First-principles data

## Ho2Ni3Ge2 in Pmma
PBE results
volume per atom: 17.1 A^3/atom